crystal	symmetry	theory	volume [Å³ per atom]
Ca2PdZn2P3	P63/mmc, hexagonal	DFT (r2SCAN)	19